DFT results

optB88-vdW gives SrSn<sub>2</sub>SbAs (space group C2/m) an enthalpy of mixing ΔH<sub>mix</sub> from the R-3m end members SrSn<sub>2</sub>Sb<sub>2</sub> and SrSn<sub>2</sub>As<sub>2</sub> of 15.99 meV atom⁻¹.